First-principles data

moissanite-6H (SiC), P63mc starting geometry (form 2) by DFT (PBE) -> calculated smallest direct gap 3.183 eV [measured: SiC (3C, F-43m): smallest direct gap 6.0 eV (298 K)]